Computed values

rev-vdW-DF2 predicts that YCu₂Bi₂Te₂O₄ (I4/mmm, #139) has an enthalpy of formation of -1.47 eV atom⁻¹.
PET-OMat-S (machine-learned potential) gives ordered Ga₀.₃₇₅Al₀.₆₂₅As₀.₃₇₅Sb₀.₆₂₅ (R3m, #160) an enthalpy of formation of -0.22 eV atom⁻¹.
SevenNet-0 (machine-learned potential) gives delafossite AgAlO₂ (R3̄m, #166) an enthalpy of formation of -1.98 eV atom⁻¹.
r2SCAN meta-GGA gives Hf₃TaSn₂ (P3̄m1, #164) an enthalpy of formation of -0.25 eV atom⁻¹.
rVV10 predicts that C₁₀H₁₀Br₄N₂Zn (P2₁/c, #14) has an enthalpy of formation of -0.32 eV atom⁻¹.
r2SCAN meta-GGA predicts that Na₃CaYS₄ (P4̄3m, #215) (remark: doubtful: it includes the strain energy of another functional's geometry) has an enthalpy of formation of -1.59 eV atom⁻¹.
RPA@r2SCAN gives BaYPt₄ (F4̄3m, #216) an enthalpy of formation of -0.86 eV atom⁻¹.
SevenNet-0 (machine-learned potential) gives In₅GaP₃Sb₃ (P3m1, #156) an enthalpy of formation of -0.14 eV atom⁻¹.
DFT-LDA predicts that TaCoSi (R3̄m, #166) has an enthalpy of formation of -0.26 eV atom⁻¹.
r2SCAN meta-GGA predicts that Sc4SiGeTe2 (P2/m) has an enthalpy of formation of -1.14 eV atom⁻¹.
DFT (PBEsol) gives TiWNiSi₃ (Amm2, #38) an enthalpy of formation of -0.41 eV atom⁻¹.
DFT (PBEsol) predicts that IrCo₃Al₄ (P4/mmm, #123) has an enthalpy of formation of -0.70 eV atom⁻¹.
r2SCAN meta-GGA predicts that Hf₂TiW₃C₂ (P3m1, #156) has an enthalpy of formation of -0.13 eV atom⁻¹.
DFT (PBEsol) gives BeSn₂HgSe₄ (P2/m, #10) an enthalpy of formation of -0.25 eV atom⁻¹.
DFT-LDA predicts that BaHfAs₂ (P6₃/mmc, #194) has an enthalpy of formation of -1.12 eV atom⁻¹.
r2SCAN meta-GGA gives MoFe₈ (I4/mmm, #139) (remark: doubtful: it includes the strain energy of another functional's geometry) an enthalpy of formation of 0.38 eV atom⁻¹.
DFT (PBEsol) predicts that BaCuAsF (P4/nmm, #129) has an enthalpy of formation of -1.78 eV atom⁻¹.
PET-MAD-S 1.6 (machine-learned potential) predicts that ordered Mg₀.₂₅Hg₀.₅Zn₀.₂₅Te (R3m, #160) has an enthalpy of formation of -0.32 eV atom⁻¹.
HSE06 hybrid DFT predicts that Co₄Pd₅PtNi₂ (P1, #1) (P1 order with 35% unlike pairs) (remark: doubtful: it includes the strain energy of another functional's geometry) has an enthalpy of formation of -0.26 eV atom⁻¹.
DFT (PBEsol) predicts that Fe₃Co (P2/m, #10) has an enthalpy of formation of -0.01 eV atom⁻¹.
MACE-MPA-0 (machine-learned potential) predicts that rutile SnO₂ (P4₂/mnm, #136) has an enthalpy of formation of -1.82 eV atom⁻¹. As measured, SnO2 (P42/mnm) has a formation enthalpy of -580.7 kJ/mol (tetragonal, 298 K).
DFT (PBEsol) gives Al7N3P3As (Imm2) an enthalpy of formation of -0.71 eV atom⁻¹.
HSE06 hybrid DFT gives Hf₄Ni₃Au (Pm, #6) an enthalpy of formation of -0.45 eV atom⁻¹.
vdW-DF2 gives COTe (R3m, #160) an enthalpy of formation of -0.35 eV atom⁻¹.
DFT (PBEsol) gives BaIn₂O₄ (P2₁/m, #11) an enthalpy of formation of -2.02 eV atom⁻¹.
HSE06 hybrid DFT predicts that YNi₂Ge₂ (P4/nmm, #129) has an enthalpy of formation of -0.75 eV atom⁻¹.
optPBE-vdW predicts that Ni₆ZnIn (P6̄m2, #187) (spins ferromagnetic) (remark: doubtful: it includes the strain energy of another functional's geometry) has an enthalpy of formation of -0.05 eV atom⁻¹.
BEEF-vdW predicts that TiPtNiMg (F4̄3m, #216) has an enthalpy of formation of -0.60 eV atom⁻¹.
r2SCAN meta-GGA predicts that Sc₂Pt₆B (Fm3̄m, #225) has an enthalpy of formation of -1.02 eV atom⁻¹.
r2SCAN meta-GGA predicts that In₄Al₃N₂Sb₅ (R3m, #160) has an enthalpy of formation of 0.04 eV atom⁻¹.
DFT-LDA gives ordered ScIn₀.₅Ga₀.₅O₃ (R3, #146) (R3 order with 33% unlike pairs) (remark: doubtful: it includes the strain energy of another functional's geometry) an enthalpy of formation of -2.87 eV atom⁻¹.
r2SCAN+D3(BJ) predicts that TiSn2Te6 (R-3) (R3 order with 33% unlike pairs) has an enthalpy of formation of -0.34 eV atom⁻¹.